* hexagonal Er₂RhSi₃(112̄2) slab in P6₃/mmc: r2SCAN+rVV10 surface energy 1.75 J/m²
* CaSc7V7O28(SO4) in I222, (010) surface: DFT (r2SCAN) surface energy 0.82 J/m²